Calculated properties

With PET-OMat-S (machine-learned potential), we obtain for TaW2Mo3Co7 (R3m, rhombohedral) a shear modulus (Hill average) of 108.5 GPa, a Young's modulus (Hill average) of 281.3 GPa, an elastic constant C11 of 399.6 GPa, an elastic constant C12 of 168.8 GPa, an elastic constant C13 of 131.7 GPa and an elastic constant C33 of 409.7 GPa.
With PET-MAD-S 1.6 (machine-learned potential), we obtain for Hf2VB6 (P6/mmm) a shear modulus (Hill average) of 207.4 GPa, a Young's modulus (Hill average) of 477.0 GPa, an elastic constant C11 of 524.0 GPa, an elastic constant C12 of 66.95 GPa, an elastic constant C13 of 118.0 GPa and an elastic constant C33 of 397.9 GPa.
With SevenNet-0 (machine-learned potential), we obtain for PdCuBiSeS (Cmc2_1, orthorhombic) a shear modulus (Hill average) of 7.73 GPa, a Young's modulus (Hill average) of 22.29 GPa, a Poisson's ratio (Hill average) of 0.442, a longitudinal speed of sound in a polycrystal of 3.127 km/s, a transverse speed of sound in a polycrystal of 1.010 km/s and an elastic Debye temperature of 123.1 K.
With PET-OMat-S (machine-learned potential), we obtain for CsRbCd2SbP (P-3m1) a shear modulus (Hill average) of 14.14 GPa, a Young's modulus (Hill average) of 34.91 GPa, an elastic constant C11 of 62.02 GPa, an elastic constant C12 of 23.74 GPa, an elastic constant C13 of 5.27 GPa and an elastic constant C33 of 27.66 GPa.
With PBEsol, we obtain for BeCdO2 (I-42d, tetragonal) a shear modulus (Hill average) of 58.43 GPa, a Young's modulus (Hill average) of 155.1 GPa, an elastic constant C11 of 248.2 GPa, an elastic constant C12 of 124.5 GPa and an elastic constant C13 of 129.8 GPa.
Calculations on FeCoB2 (P1, triclinic) with PET-OMat-S (machine-learned potential) yield a shear modulus (Hill average) of 130.9 GPa, a Young's modulus (Hill average) of 339.5 GPa, a highest zone-centre vibration of the computed cell of 702.8 cm⁻¹, an energy relative to the Amm2 order of 4.696 meV/atom, a Poisson's ratio (Hill average) of 0.296 and a longitudinal speed of sound in a polycrystal of 7.923 km/s.
With MACE-MPA-0 (machine-learned potential), we obtain for WCr4Mo2 (R-3m) a shear modulus (Hill average) of 110.8 GPa, a Young's modulus (Hill average) of 294.4 GPa, an elastic constant C11 of 431.8 GPa, an elastic constant C12 of 206.4 GPa, an elastic constant C13 of 225.8 GPa and an elastic constant C33 of 397.2 GPa.
Calculations on MgY2 (I4/mmm, tetragonal) with SevenNet-0 (machine-learned potential) yield a shear modulus (Hill average) of 8.05 GPa, a Young's modulus (Hill average) of 22.68 GPa, an elastic constant C11 of 43.98 GPa, an elastic constant C12 of 37.33 GPa, an elastic constant C13 of 40.80 GPa and an elastic constant C33 of 55.66 GPa.
With MACE-MPA-0 (machine-learned potential), we obtain for MnFeRhGe (F-43m, cubic) a shear modulus (Hill average) of 68.30 GPa, a Young's modulus (Hill average) of 182.6 GPa, an elastic constant C11 of 234.6 GPa, an elastic constant C12 of 162.4 GPa, an elastic constant C44 of 104.5 GPa and a Poisson's ratio (Hill average) of 0.337.
With r2SCAN, we obtain for Ir7In (Fm-3m, cubic) (in the unit cell of Pt7In) a shear modulus (Hill average) of 139.3 GPa, a Young's modulus (Hill average) of 349.0 GPa, an elastic constant C11 of 382.4 GPa, an elastic constant C12 of 161.3 GPa, an elastic constant C44 of 162.6 GPa and a Poisson's ratio (Hill average) of 0.253.
With PET-OMat-S (machine-learned potential), we obtain for Cd5SnS5Se (Pm) a shear modulus (Hill average) of 28.98 GPa, a Young's modulus (Hill average) of 74.92 GPa, a Poisson's ratio (Hill average) of 0.293, a longitudinal speed of sound in a polycrystal of 4.131 km/s, a transverse speed of sound in a polycrystal of 2.236 km/s and an elastic Debye temperature of 265.3 K.
With MACE-MPA-0 (machine-learned potential), we obtain for MgIn2SnO6 (P-6m2, hexagonal) a shear modulus (Hill average) of 29.55 GPa, a Young's modulus (Hill average) of 82.77 GPa, an elastic constant C11 of 195.3 GPa, an elastic constant C12 of 171.9 GPa, an elastic constant C13 of 95.15 GPa and an elastic constant C33 of 166.5 GPa.
Calculations on Nb5Se3S (Cm, monoclinic) with MACE-MPA-0 (machine-learned potential) yield a shear modulus (Hill average) of 49.98 GPa, a Young's modulus (Hill average) of 132.3 GPa, a Poisson's ratio (Hill average) of 0.324, a longitudinal speed of sound in a polycrystal of 5.120 km/s, a transverse speed of sound in a polycrystal of 2.615 km/s and an elastic Debye temperature of 329.7 K.
Calculations on lithium uranate (Cmmm, orthorhombic) with MACE-MPA-0 (machine-learned potential) (remark: doubtful: it relaxed to a cell whose proportions differ from the given one's by over 8%) yield a shear modulus (Hill average) of 17.82 GPa, a Young's modulus (Hill average) of 47.28 GPa, a Poisson's ratio (Hill average) of 0.326, a longitudinal speed of sound in a polycrystal of 3.515 km/s, a transverse speed of sound in a polycrystal of 1.785 km/s and an elastic Debye temperature of 250.8 K.
Calculations on Al2In4SbPAs4 (Cm, monoclinic) with MACE-MPA-0 (machine-learned potential) yield a shear modulus (Hill average) of 24.54 GPa, a Young's modulus (Hill average) of 64.58 GPa, a Poisson's ratio (Hill average) of 0.316, a Vickers hardness (empirical estimate) of 3.706 GPa, a longitudinal speed of sound in a polycrystal of 4.351 km/s and a transverse speed of sound in a polycrystal of 2.258 km/s.
Calculations on Ag2ScAlS2Te2 (C2, monoclinic) with PET-MAD-S 1.6 (machine-learned potential) yield a shear modulus (Hill average) of 12.39 GPa, a Young's modulus (Hill average) of 34.24 GPa, a Poisson's ratio (Hill average) of 0.381, a longitudinal speed of sound in a polycrystal of 3.729 km/s, a transverse speed of sound in a polycrystal of 1.633 km/s and an elastic Debye temperature of 182.7 K.
With HSE06+D3(BJ), we obtain for vanadium pentoxide (P-1, triclinic) a shear modulus (Hill average) of 29.95 GPa, a Young's modulus (Hill average) of 78.33 GPa, a Poisson's ratio (Hill average) of 0.307, a longitudinal speed of sound in a polycrystal of 5.651 km/s, a transverse speed of sound in a polycrystal of 2.979 km/s and an elastic Debye temperature of 424.1 K.
With PBEsol, we obtain for In4NPAs2 (P-4m2, tetragonal) a shear modulus (Hill average) of 29.12 GPa, a Young's modulus (Hill average) of 76.78 GPa, an elastic constant C11 of 118.7 GPa, an elastic constant C12 of 39.49 GPa, an elastic constant C13 of 56.89 GPa and an elastic constant C33 of 91.15 GPa.
With MACE-MPA-0 (machine-learned potential), we obtain for Ba3TaO6 (C2/m) a shear modulus (Hill average) of 22.47 GPa, a Young's modulus (Hill average) of 61.19 GPa, a Poisson's ratio (Hill average) of 0.362, a longitudinal speed of sound in a polycrystal of 4.050 km/s, a transverse speed of sound in a polycrystal of 1.886 km/s and an elastic Debye temperature of 240.8 K.
With PET-OMat-S (machine-learned potential), we obtain for TaPt6Pb (Amm2) a shear modulus (Hill average) of 47.91 GPa, a Young's modulus (Hill average) of 132.2 GPa, a highest zone-centre vibration of the computed cell of 169.7 cm⁻¹, an energy relative to the P4/mmm order of 18.90 meV/atom, a Poisson's ratio (Hill average) of 0.380 and a longitudinal speed of sound in a polycrystal of 3.588 km/s.
Calculations on AgHgAl2O4 (P-6m2, hexagonal) with MACE-MPA-0 (machine-learned potential) yield a shear modulus (Hill average) of 44.85 GPa, a Young's modulus (Hill average) of 118.8 GPa, an elastic constant C11 of 265.6 GPa, an elastic constant C12 of 97.68 GPa, an elastic constant C13 of 29.13 GPa and an elastic constant C33 of 199.9 GPa.
Calculations on Hf3PdSi3 (C2/m) with MACE-MPA-0 (machine-learned potential) yield a shear modulus (Hill average) of 81.60 GPa, a Young's modulus (Hill average) of 209.2 GPa, a Poisson's ratio (Hill average) of 0.282, a longitudinal speed of sound in a polycrystal of 5.126 km/s, a transverse speed of sound in a polycrystal of 2.825 km/s and an elastic Debye temperature of 365.6 K.
With PET-OMAD-S (machine-learned potential), we obtain for ordered Ga0.625Al0.375Sb (Amm2, orthorhombic) a shear modulus (Hill average) of 27.31 GPa, a Young's modulus (Hill average) of 68.94 GPa, a Poisson's ratio (Hill average) of 0.262, a Vickers hardness (empirical estimate) of 4.123 GPa, a longitudinal speed of sound in a polycrystal of 4.089 km/s and a transverse speed of sound in a polycrystal of 2.321 km/s.
Calculations on UPdCu4 (F-43m, cubic) with r2SCAN yield a shear modulus (Hill average) of 69.10 GPa, a Young's modulus (Hill average) of 181.8 GPa, an elastic constant C11 of 251.6 GPa, an elastic constant C12 of 120.2 GPa and an elastic constant C44 of 71.47 GPa.
Calculations on WIr2Co (P4/mmm, tetragonal) with MACE-MPA-0 (machine-learned potential) yield a shear modulus (Hill average) of 206.3 GPa, a Young's modulus (Hill average) of 513.6 GPa, an energy relative to the Cmcm structure of 82.71 meV/atom, a Poisson's ratio (Hill average) of 0.245, a longitudinal speed of sound in a polycrystal of 5.686 km/s and a transverse speed of sound in a polycrystal of 3.305 km/s.
Calculations on SrVSbO6 (P-1, triclinic) (P-1-ordered, unlike-pair fraction 67%) with PET-OMat-S (machine-learned potential) yield a shear modulus (Hill average) of 43.25 GPa, a Young's modulus (Hill average) of 111.5 GPa, a highest zone-centre vibration of the computed cell of 853.1 cm⁻¹, an energy relative to the Cm order of -1.038 meV/atom, a Poisson's ratio (Hill average) of 0.289 and a longitudinal speed of sound in a polycrystal of 5.678 km/s.
Calculations on In2Se (Pn-3m) with SOGGA11 yield a shear modulus (Hill average) of 2.38 GPa, a Young's modulus (Hill average) of 6.66 GPa, an elastic constant C11 of 11.77 GPa, an elastic constant C12 of 10.15 GPa and an elastic constant C44 of 4.73 GPa.
Calculations on Y3Pd2Mg4 (C2/m) with PET-OMAD-S (machine-learned potential) yield a shear modulus (Hill average) of 19.36 GPa, a Young's modulus (Hill average) of 51.41 GPa, a Poisson's ratio (Hill average) of 0.328, a longitudinal speed of sound in a polycrystal of 4.069 km/s, a transverse speed of sound in a polycrystal of 2.060 km/s and an elastic Debye temperature of 240.6 K.
With PBEsol, we obtain for CdZn3Se3Te (R3m) a shear modulus (Hill average) of 22.75 GPa, a Young's modulus (Hill average) of 60.19 GPa, an elastic constant C11 of 91.32 GPa, an elastic constant C12 of 39.76 GPa and an elastic constant C13 of 36.01 GPa.
Calculations on Zn2LaBiO6 (R-3, rhombohedral) with PBEsol yield a shear modulus (Hill average) of 45.67 GPa, a Young's modulus (Hill average) of 122.7 GPa, an elastic constant C11 of 220.4 GPa, an elastic constant C12 of 108.0 GPa and an elastic constant C13 of 88.22 GPa.
Calculations on ZrPd5Ag2 (I4/mmm, tetragonal) with MACE-MPA-0 (machine-learned potential) yield a shear modulus (Hill average) of 50.23 GPa, a Young's modulus (Hill average) of 133.2 GPa, an elastic constant C11 of 176.4 GPa, an elastic constant C12 of 108.9 GPa, an elastic constant C13 of 104.3 GPa and an elastic constant C33 of 164.5 GPa.
Calculations on CrAl12 (Im-3, cubic) with SevenNet-l3i5 (machine-learned potential) yield a shear modulus (Hill average) of 31.20 GPa, a Young's modulus (Hill average) of 84.18 GPa, an elastic constant C11 of 130.4 GPa, an elastic constant C12 of 73.97 GPa, an elastic constant C44 of 33.38 GPa and a Poisson's ratio (Hill average) of 0.349.